Computed values

We ran r²SCAN on a free-standing 2D crystal of Ni5SiSe2 and found that its work function is 4.79 eV.